Nd<sub>4</sub>Na<sub>5</sub>Ge<sub>4</sub>O<sub>16</sub>F (I-4) by r²SCAN → m<sub>e</sub>* 0.48 m_0
Ga<sub>2</sub>Zn<sub>2</sub>Ba<sub>3</sub> (C2/m) by r²SCAN → imaginary part of the interband dielectric function at 0.5 eV 37, imaginary part of the interband dielectric function at 0.75 eV 34, imaginary part of the interband dielectric function at 1 eV 30, imaginary part of the interband dielectric function at 1.25 eV 26, imaginary part of the interband dielectric function at 1.5 eV 21, imaginary part of the interband dielectric function at 2 eV 11